Simulation summary

| formula | system | theory | remark | result |
|---|---|---|---|---|
| gas-phase proton-transfer reaction SiHCl2OH + H2O → SiHCl(OH)2 + HCl | - | ωB97X-D3(BJ) | - | change in entropy from reactants to products at 298 K and 1 bar 1.6 J/(mol K); zero-point energy correction to the reaction enthalpy -5.6 kJ mol⁻¹ |
| the gas-phase silylation MoO2I2 + Si2Cl6 → MoO2(SiCl3)I + SiCl3I | - | ωB97X-D3(BJ) | a species has a lower, rearranged form | change in entropy from reactants to products at 298 K and 1 bar 15.9 J/(mol K); zero-point energy correction to the reaction enthalpy -1.1 kJ mol⁻¹ |
| gas-phase ligand exchange Ti(CH3)2Cp2 + Si2H6 → TiH(CH3)Cp2 + CH3SiH2SiH3 | - | ωB97X-D3(BJ) | - | change in entropy from reactants to products at 298 K and 1 bar 33.8 J/(mol K); zero-point energy correction to the reaction enthalpy -1.0 kJ mol⁻¹ |
| the gas-phase protolysis Cu(dmap)2 + HCOOH → Cu(HCOO)(dmap) + Hdmap | Hdmap: 1-dimethylamino-2-propanol, dmap: 1-dimethylamino-2-propoxide | ωB97X-D3(BJ) | - | change in entropy from reactants to products at 298 K and 1 bar 42.0 J/(mol K); zero-point energy correction to the reaction enthalpy -0.8 kJ mol⁻¹ |
| gas-phase formation of In(CH3)2Cl and Sn(CH3)Cl3 from In(CH3)3 and SnCl4 via ligand exchange | - | ωB97X-D3(BJ) | - | change in entropy from reactants to products at 298 K and 1 bar 6.2 J/(mol K); zero-point energy correction to the reaction enthalpy 5.0 kJ mol⁻¹ |
| gas-phase abstraction Pt(CH3)2(cod) + O → Pt(CH2)(CH3)(cod) + OH | cod: 1,5-cyclooctadiene | ωB97X-D3(BJ) | - | change in entropy from reactants to products at 298 K and 1 bar 30.1 J/(mol K); zero-point energy correction to the reaction enthalpy -12.3 kJ mol⁻¹ |
| gas-phase proton-transfer reaction MoO(NH2)Cl3 + NH3 → MoO(NH2)2Cl2 + HCl | - | ωB97X-D3(BJ) | - | change in entropy from reactants to products at 298 K and 1 bar -22.6 J/(mol K); zero-point energy correction to the reaction enthalpy -4.0 kJ mol⁻¹ |
| gas-phase formation of TaH2I3 and AlH2I from TaHI4 and AlH3 via ligand exchange | - | ωB97X-D3(BJ) | - | change in entropy from reactants to products at 298 K and 1 bar 24.2 J/(mol K); zero-point energy correction to the reaction enthalpy 5.2 kJ mol⁻¹ |
| gas-phase proton-transfer reaction Ta(CH3O)2Br3 + CH3OH → Ta(CH3O)3Br2 + HBr | - | ωB97X-D3(BJ) | - | change in entropy from reactants to products at 298 K and 1 bar -12.6 J/(mol K); zero-point energy correction to the reaction enthalpy -10.5 kJ mol⁻¹ |
| gas-phase reaction LaCp2(hmds) → LaCp2 + hmds | hmds: bis(trimethylsilyl)amido | PBE0-D3(BJ) | not checked against measurements | ΔS(298 K, 1 bar) for the reaction 237 J/(mol K) |
| the gas-phase ligand exchange SiF4 + BCl3 → SiClF3 + BCl2F | - | ωB97X-D3(BJ) | - | change in entropy from reactants to products at 298 K and 1 bar 21.4 J/(mol K); zero-point energy correction to the reaction enthalpy 0.5 kJ mol⁻¹ |
| the gas-phase protolysis TiF2I2 + HF → TiF3I + HI | - | ωB97X-D3(BJ) | - | change in entropy from reactants to products at 298 K and 1 bar 2.7 J/(mol K); zero-point energy correction to the reaction enthalpy -6.2 kJ mol⁻¹ |
| the gas-phase protolysis Ni(dmap)2 + N2H4 → Ni(NH2NH)(dmap) + Hdmap | Hdmap: 1-dimethylamino-2-propanol, dmap: 1-dimethylamino-2-propoxide | ωB97X-D3(BJ) (ωB97X-V for some structures) | - | change in entropy from reactants to products at 298 K and 1 bar 43.7 J/(mol K); zero-point energy correction to the reaction enthalpy -3.4 kJ mol⁻¹ |
| gas-phase reaction Rh(Me-amd)3 + NH3 → Rh(NH2)(Me-amd)2 + HMe-amd | Me-amd: N,N'-dimethylacetamidinato | PBE0-D3(BJ) | not checked against measurements | ΔS(298 K, 1 bar) for the reaction 38 J/(mol K) |
| the gas-phase protolysis WBr5 + CH3CH(CH3)OH → W(CH3CH(CH3)O)Br4 + HBr | - | ωB97X-D3(BJ) | - | change in entropy from reactants to products at 298 K and 1 bar -26.5 J/(mol K); zero-point energy correction to the reaction enthalpy -11.2 kJ mol⁻¹ |